Calculated properties

crystal; symmetry; method; result
Zr2TaB6; P6/mmm; r2SCAN meta-GGA; "electric field gradient Vzz at Zr 3.56 ×10²¹ V/m²; asymmetry parameter η of the Zr EFG tensor 0.00; absolute value of the nuclear quadrupole coupling constant of zirconium 15.1 MHz; maximum zirconium nuclear quadrupole resonance (NQR) frequency 4.54 MHz; electric field gradient Vzz at Ta 13.6 ×10²¹ V/m²; asymmetry parameter η of the Ta EFG tensor 0.00"
Cs2TlYCl6; P2_1/c; r²SCAN+rVV10; "electric field gradient Vzz at Cs 2.72 ×10²¹ V/m²; asymmetry parameter η of the Cs EFG tensor 0.97; absolute value of the nuclear quadrupole coupling constant of cesium 0.225 MHz; maximum cesium nuclear quadrupole resonance (NQR) frequency 0.043 MHz; electric field gradient Vzz at Tl 2.07 ×10²¹ V/m²; asymmetry parameter η of the Tl EFG tensor 0.69"
NiGa2O4; Imma; r²SCAN+U; "electric field gradient Vzz at Ni 1.49 ×10²¹ V/m²; asymmetry parameter η of the Ni EFG tensor 0.06; absolute value of the nuclear quadrupole coupling constant of nickel 5.85 MHz; maximum nickel nuclear quadrupole resonance (NQR) frequency 2.93 MHz"
K2PbZn2Se4; C2/m; r²SCAN+rVV10; "electric field gradient Vzz at Zn -3.84 ×10²¹ V/m²; asymmetry parameter η of the Zn EFG tensor 0.41; absolute value of the nuclear quadrupole coupling constant of zinc 11.3 MHz; maximum zinc nuclear quadrupole resonance (NQR) frequency 3.30 MHz"
Sr2CeZrO6; P2_1/c; r2SCAN meta-GGA; "electric field gradient Vzz at Sr -5.18 ×10²¹ V/m²; asymmetry parameter η of the Sr EFG tensor 0.11; absolute value of the nuclear quadrupole coupling constant of strontium 38.2 MHz; maximum strontium nuclear quadrupole resonance (NQR) frequency 6.37 MHz; electric field gradient Vzz at Ce 4.29 ×10²¹ V/m²; asymmetry parameter η of the Ce EFG tensor 0.08"
Rb2NbO2F3; Pnma; r2SCAN meta-GGA; "electric field gradient Vzz at Nb -4.43 ×10²¹ V/m²; asymmetry parameter η of the Nb EFG tensor 0.67; absolute value of the nuclear quadrupole coupling constant of niobium 34.3 MHz; maximum niobium nuclear quadrupole resonance (NQR) frequency 5.50 MHz"
C10H6O2N2F6; P-1; r²SCAN+rVV10; "electric field gradient Vzz at O -15.0 ×10²¹ V/m²; asymmetry parameter η of the O EFG tensor 0.27; absolute value of the nuclear quadrupole coupling constant of oxygen 9.31 MHz; maximum oxygen nuclear quadrupole resonance (NQR) frequency 2.75 MHz; electric field gradient Vzz at N -6.29 ×10²¹ V/m²; asymmetry parameter η of the N EFG tensor 0.43"
C13H11ClN2O2; P-1; r²SCAN+rVV10; "electric field gradient Vzz at Cl 34.5 ×10²¹ V/m²; asymmetry parameter η of the Cl EFG tensor 0.17; absolute value of the nuclear quadrupole coupling constant of chlorine 68.1 MHz; maximum chlorine nuclear quadrupole resonance (NQR) frequency 34.2 MHz"
W2MoTe2S4; P3m1; r²SCAN+rVV10; "electric field gradient Vzz at Mo -0.73 ×10²¹ V/m²; asymmetry parameter η of the Mo EFG tensor 0.00; absolute value of the nuclear quadrupole coupling constant of molybdenum 0.387 MHz; maximum molybdenum nuclear quadrupole resonance (NQR) frequency 0.116 MHz"
YCo4Si2; P4_2/mnm; r2SCAN meta-GGA; "electric field gradient Vzz at Si -0.96 ×10²¹ V/m²; asymmetry parameter η of the Si EFG tensor 0.32"
YSc4In15; P4/mmm; r2SCAN meta-GGA; "electric field gradient Vzz at Y 1.40 ×10²¹ V/m²; asymmetry parameter η of the Y EFG tensor 0.00"
V12CoGe3; Pmmm; r2SCAN meta-GGA; "electric field gradient Vzz at Co 0.60 ×10²¹ V/m²; asymmetry parameter η of the Co EFG tensor 0.88; absolute value of the nuclear quadrupole coupling constant of cobalt 6.05 MHz; maximum cobalt nuclear quadrupole resonance (NQR) frequency 1.19 MHz"
Sr2CaO3; P-3m1; r2SCAN meta-GGA; "electric field gradient Vzz at Sr -2.22 ×10²¹ V/m²; asymmetry parameter η of the Sr EFG tensor 0.00; absolute value of the nuclear quadrupole coupling constant of strontium 16.4 MHz; maximum strontium nuclear quadrupole resonance (NQR) frequency 2.73 MHz; electric field gradient Vzz at Ca 1.42 ×10²¹ V/m²; asymmetry parameter η of the Ca EFG tensor 0.00"
Cu8GaGe2; Immm; r2SCAN meta-GGA; "electric field gradient Vzz at Ga -5.06 ×10²¹ V/m²; asymmetry parameter η of the Ga EFG tensor 0.48; absolute value of the nuclear quadrupole coupling constant of gallium 20.9 MHz; maximum gallium nuclear quadrupole resonance (NQR) frequency 10.9 MHz; electric field gradient Vzz at Ge 5.07 ×10²¹ V/m²; asymmetry parameter η of the Ge EFG tensor 0.51"
TaP2NCl12; C2/c; r²SCAN+rVV10; "electric field gradient Vzz at Ta 3.45 ×10²¹ V/m²; asymmetry parameter η of the Ta EFG tensor 0.87; absolute value of the nuclear quadrupole coupling constant of tantalum 264 MHz; maximum tantalum nuclear quadrupole resonance (NQR) frequency 52.0 MHz; electric field gradient Vzz at P -4.69 ×10²¹ V/m²; asymmetry parameter η of the P EFG tensor 0.11"
FeSnF4; C2/c; r²SCAN+U; "electric field gradient Vzz at Fe 14.8 ×10²¹ V/m²; asymmetry parameter η of the Fe EFG tensor 0.47; electric field gradient Vzz at Sn -17.1 ×10²¹ V/m²; asymmetry parameter η of the Sn EFG tensor 0.30"